DFT results

At the DFT-r2SCAN level, KNa3WO5 (space group C2/m) shows an energy above the hull (EAH) of 0.0 meV per atom, a cohesive energy of 4.79 eV per atom, a density of 4.22 g/cc and an E_form (SOC) of -2.160 eV per atom.